Computed values

compound; space group; system; functional; ionization potential (IP) [eV]
InAl2B2As5; Cm; (010) surface, 3.8 Å film; DFT (r2SCAN); 5.59
Cu2ZnSiSSe3; Cm; (010) surface, 3.8 Å film; DFT (PBEsol); 5.49
tetragonal Ag1 I2 Tl1 (100); I4/mcm, no. 140; film thickness 8.2 Å; DFT (PBEsol); 5.85
BaPtTe; P63/mmc; (11-20) surface, 4.6 Å film; DFT (PBEsol); 2.83